r2SCAN predicts that cubic TaVFe4 [F-43m] has a maximum on-site magnetic moment of 2.23 Bohr magnetons, a μ_0M_s of 0.85 T, a magnitude of the spin polarization at the Fermi level of 36 % and an energy of the lowest non-ferromagnetic order relative to the ferromagnetic state of -5 meV per magnetic atom.
r2SCAN predicts that Cu2PtZrO5 [C2] has a D_calc of 6.66 g/cm3 and a cohesive energy per atom of 5.19 eV atom⁻¹.
r2SCAN gives orthorhombic CaY2Fe3C6 [Amm2] a D_calc of 5.07 g/cm3, a cohesive energy per atom of 6.04 eV atom⁻¹ and a N(EF) of 0.286 per eV per atom.
r2SCAN+rVV10 gives La2CuP2O [C2/m] a magnetic moment of 0.00 μB per atom.